Compound	Space group	System	expt.	Theory	Remark	Result
Co2B(101) surface	I4/mcm, #140	4.8 Å thick	-	optB88-vdW	-	density of states within about 0.2 eV of the Fermi level 1.232 states/eV per atom; spin polarisation near the Fermi level -69.09 %; largest spin moment on one atom 1.127 μB
β-Si3N4	P63/m	(0001) surface, 7.3 Å film	-	LDA	-	ionization energy 5.96 eV
fluorite-type CoSi2	Fm-3m	neutral Co interstitial, 24-atom cell	-	BLYP	-	density of states within about 0.4 eV of the Fermi level 0.345 states/eV per atom
L12 FeNi3	Pm-3m	-	C11 246 GPa (298 K), C12 148 GPa (298 K), C44 124 GPa (298 K)	PET-OMat-S (machine-learned potential)	-	shear modulus (Hill average) 95.16 GPa; Young's modulus (Hill average) 238.5 GPa; elastic constant C11 237.9 GPa; elastic constant C12 122.8 GPa; elastic constant C44 133.3 GPa; Poisson's ratio (Hill average) 0.253
Sr2MnSnO6	P-3m1, #164	-	-	PBE	-	bulk modulus 65 GPa
TiO2(001) surface	Pnma, #62	18.1 Å thick	TiO2 (rutile, P42/mnm): mean surface energy 2.2 J/m² (surface enthalpy)	Buckingham (force field)	-	surface energy 0.74 J/m2
CsCl-type SiCo(110) surface	-	13.8 Å thick	-	PBEsol	doubtful: it includes the strain energy of another functional's geometry	surface energy 1.22 J/m2
ordered InAs0.4Sb0.6(100) surface	I-4m2, #119	4.6 Å thick	-	LDA	-	electron affinity 4.17 eV
CrPtTe2(11-20) surface	P-3m1, #164	6.2 Å thick	-	WC	-	net magnetic moment 0.84 μB/atom
ordered SnSe1.25S0.75	P1, #1	-	-	r²SCAN	-	mean electron effective mass 0.30 m_e
NbMoN2	P3m1	-	-	PBE	-	density of states within about 0.2 eV of the Fermi level 0.335 states/eV per atom; shear modulus (Hill average) 213.6 GPa; Young's modulus (Hill average) 526.4 GPa; elastic constant C11 567.2 GPa; elastic constant C12 185.3 GPa; elastic constant C13 186.3 GPa
GaSb	-	(110) surface slab, thickness ≈ 9 Å	-	HSE06@PBE	-	theoretical smallest direct gap 1.316 eV
Co2FeAl(110) surface	Fm-3m, #225	6.0 Å thick	-	PBE	-	net magnetic moment 1.21 μB/atom
B3 MgO(110) surface	-	6.5 Å thick	MgO (Fm-3m): ionisation energy 6.7 eV (MIES)	MS2	-	ionization energy 5.63 eV
CrGeTe2	P-3m1, #164	-	-	PBE	-	net magnetic moment 1.00 μB/atom
Te3Se5	Pm-3m, #221	-	-	PBEsol	-	volume 25.2 Å³/atom
TaWN2	Pmm2, #25	substitutional bismuth impurity at the tantalum site (site 2 of 2), 1-in-6 replacement	-	AM05	-	density of states within about 0.4 eV of the Fermi level 0.347 states/eV per atom
CuSi2N3(110) surface	Cmc2_1, #36	14.2 Å thick	-	r²SCAN	-	surface energy 1.67 J/m2
ordered Hf0.5Zr0.5O2	P2_1, #4	-	-	PBE	doubtful	hole mass (harmonic mean over directions) 2.362 m_e
MoAl12	Im-3, #204	neutral interstitial boron atom, supercell of 26 atoms, under molybdenum-rich conditions	-	LDA	doubtful: it includes the strain energy of another functional's geometry	formation energy 0.75 eV
hcp Ni(0001) surface	P6_3/mmc, #194	4.0 Å thick	-	WC	-	net magnetic moment 0.66 μB/atom
Cs2NiO2(110) surface	I4/mmm, #139	6.2 Å thick	-	PBEsol	-	ionization energy 3.54 eV
LiCaMg3B3N6	R-3m	-	-	r²SCAN	-	highest zone-centre vibration of the computed cell 1851 cm⁻¹
Hf3CN2	P-3m1, #164	substitutional phosphorus impurity at the carbon site, 1-in-4 replacement	-	LDA	-	lattice constant a 3.230 Å; lattice constant c 7.861 Å; mean distance from the doped site to its 6 nearest neighbours 2.403 Å; change in volume per atom 3.489 %